First-principles data

## Mg4NbPt5 [P4/mmm]
DFT (r2SCAN) results
mean Bader charge (Mg): 1.62 e
mean Bader charge (Nb): 1.26 e
mean Bader charge (Pt): -1.55 e

## MoRhPt3 [Cm]
DFT (r2SCAN) results
mean Bader charge (Mo): 1.23 e
mean Bader charge (Rh): -0.05 e
mean Bader charge (Pt): -0.39 e

## Cs2CdNiF6 [Fm-3m]
r²SCAN+U results
mean Bader charge (Cs): 0.92 e
mean Bader charge (Cd): 1.50 e
mean Bader charge (Ni): 1.50 e
mean Bader charge (F): -0.80 e

## Ba3Pd3Ga8 [Immm]
DFT (r2SCAN) results
mean Bader charge (Ba): 1.22 e
mean Bader charge (Pd): -0.77 e
mean Bader charge (Ga): -0.17 e

## LaFeIn2 [Cmcm]
DFT (r2SCAN) results
mean Bader charge (La): 1.35 e
mean Bader charge (Fe): -0.35 e
mean Bader charge (In): -0.50 e

## Hf2TiPd4Sb4 [Pm]
DFT (r2SCAN) results
mean Bader charge (Hf): 1.65 e
mean Bader charge (Ti): 1.31 e
mean Bader charge (Pd): -0.69 e
mean Bader charge (Sb): -0.46 e

## FrK4Cl5 [Immm]
r²SCAN+rVV10 results
mean Bader charge (Fr): 0.85 e
mean Bader charge (K): 0.86 e
mean Bader charge (Cl): -0.86 e

## ZnV2O4 [P1]
r²SCAN+U results
mean Bader charge (Zn): 1.36 e
mean Bader charge (V): 1.93 e
mean Bader charge (O): -1.30 e

## La5Rh2Ge5 [C2/m]
DFT (r2SCAN) results
mean Bader charge (La): 1.45 e
mean Bader charge (Rh): -1.05 e
mean Bader charge (Ge): -1.03 e

## Ba(O2)5 [P4/mcc]
r²SCAN+rVV10 results
mean Bader charge (Ba): 1.72 e
mean Bader charge (O): -0.17 e

## BaLa8Ir5 [C2/m]
DFT (r2SCAN) results
mean Bader charge (Ba): 0.41 e
mean Bader charge (La): 1.14 e
mean Bader charge (Ir): -1.90 e

## Mg2Ga2Se4S [P-3m1]
r²SCAN+rVV10 results
mean Bader charge (Mg): 1.69 e
mean Bader charge (Ga): 1.08 e
mean Bader charge (Se): -0.97 e
mean Bader charge (S): -1.68 e